First-principles data

The (010) surface of CsRbAuP (Ama2) (11.4 Å film) was studied in r2SCAN+D4, where its theoretical band-gap energy equals 0.00 eV.
Within MACE-MPA-0 (machine-learned potential), a Li-on-Ru substitution (Li$_{\mathrm{Ru}}$) in Al$_{3}$Ru$_{2}$ (No. 139) (1/18 substitution) is found to have a substitution energy E$_{sub}$ of 1.37 eV.
Within r2SCAN+D3(BJ)-ATM, the (100) facet of MgCa$_{2}$Se$_{3}$ (No. 71) (4.0 Å thick) is found to have a conduction band minimum below the vacuum level of 2.31 eV.
Within HISS+SOC, the (100) facet of KHBr$_{2}$ (No. 140) (7.3 Å thick) (remark: doubtful: it includes the strain energy of another functional's geometry) is found to have a specific surface energy of 0.03 J/m^2.
Within r2SCAN+rVV10, a neutral Cl vacancy (V$_{\mathrm{Cl}}$) (1-fold site) in TlCs$_{2}$Cl$_{5}$ (No. 107) (32-atom simulation cell, with respect to the elemental phases) (remark: doubtful: it includes the strain energy of another functional's geometry) is found to have a ΔE$_{f}$ of 1.96 eV.
Within rev-vdW-DF2+U+SOC, the (010) facet of VTa$_{2}$O$_{6}$ (No. 12) (3.7 Å thick) (remark: doubtful: it includes the strain energy of another functional's geometry) is found to have a specific surface energy of 1.08 J/m^2.
Within r2SCAN-L, a neutral Mg-on-Ni antisite in MgNi2In (P4/mmm) (32-atom cell) is found to have a density of states N(E) averaged over approximately E$_{F}$ ± 0.4 eV of 0.519 states/eV per atom.
Ga substituting for Zn (9-fold site) in Y2PtZn5 (P21/m) (1 in 20) was studied in PBEsol, where its density of states N(E) averaged over approximately E$_{F}$ ± 0.4 eV equals 0.478 states/eV per atom.
Within PBEsol, a neutral Ba interstitial in BaScIrO6 (P312) (27-atom cell) is found to have a density of states N(E) averaged over approximately E$_{F}$ ± 0.4 eV of 0.395 states/eV per atom, a spin polarization around the Fermi energy of 50.32 %, a total magnetization of the cell of 7.985 μB and a maximum local spin moment of 1.109 μB.
MoNa$_{4}$N$_{2}$S$_{2}$ (No. 2) was studied in r²SCAN (remark: doubtful), where its harmonic average of the effective mass of holes over crystal directions equals 4.312 mₑ.
Within r2SCAN+D3(BJ)+SOC, the (11-20) facet of RuMoGe (No. 187) (6.3 Å thick) is found to have a WF of 4.64 eV.
The (110) surface of Cs2NaScH6 (Fm-3m) (9.4 Å film) was studied in N12-SX, where its VBM depth below vacuum equals 5.46 eV.